Computed values

crystal, symmetry, system, theory, remark, result, measured
ordered W₀.₅Mo₀.₅Co₃, "P6̄m2, #187", -, SevenNet-0 (machine-learned potential), -, C44 65.67 GPa, -
NbMoSe₂S₂, "P6̄m2, #187", -, PBE+D3(BJ), -, volume per atom 19.1 Å^3/atom, -
Pt, Fm-3m, -, GGA-PBE, -, density of states within about 0.2 eV of the Fermi energy 1.883 states/eV per atom; Fermi velocity averaged over the Fermi surface 4.087 10⁵ m/s, -
Ga₂NP, "P3m1, #156", biaxially strained by -4.5% in the (0001) plane, GGA-PBE, -, volume per atom 15.0 Å^3/atom, -
indium(III) chloride (InCl₃), "P3̄m1, #164", 12 GPa, HSE06@PBE, -, computed electronic band gap 1.66 eV, -
Co₃Pt₂Si₁₀, "I4/mmm, #139", -, TPSS, -, computed electronic band gap 0.00 eV, -
NaV₄O₁₀, "C2/m, #12", -, r²SCAN, -, total magnetic moment per atom 0.07 μB/atom, -
Ba₃LaBi₂, "Immm, #71", -, GGA-PBE, without LO-TO splitting, highest phonon wavenumber at q = 0 (without LO–TO splitting) 98 cm⁻¹, -
Fe₃Ni₂, "I4/mmm, #139", -, PET-OMat-S (machine-learned potential), -, volume per atom 11.6 Å^3/atom, -
FePt2Mn, Pmmm, -, GGA-PBEsol, not the ground state, E_form -0.20 eV/atom, -
ordered W₀.₅Mo₀.₅Al₅, "P312, #149", under uniaxial strain of -0.75% in the [11̄00] direction, DFT-LDA, -, "density of states within about 0.4 eV of the Fermi energy 0.180 states/eV per atom; strain energy 0.651 meV per atom; uniaxial stress (+ tensile, − compressive) -1.856 GPa", -
TaWCr₂P₄, "Amm2, #38", 3 GPa, GGA-PBEsol, -, volume per atom 13.3 Å^3/atom, -
ordered Ba₀.₂₅Sr₀.₇₅F₂, "Pm3̄m, #221", -, PBE0@PBE, -, computed electronic band gap 9.32 eV, -
ordered CdSe₀.₅Te₀.₅, "P4̄m2, #115", -, DFT-LDA, -, bulk modulus K 50 GPa, -
yttrium niobate (YNbO₄), "P4̄m2, #115", 4 GPa, rVV10, doubtful, hole conductivity effective mass (directional harmonic mean) 1.385 m_e, -
rock-salt rubidium fluoride, "Fm3̄m, #225", biaxially strained by -2% in the (110) plane, RPBE+D3, -, computed minimum direct band gap 5.592 eV, unstrained RbF (Fm-3m): band gap 10.4 eV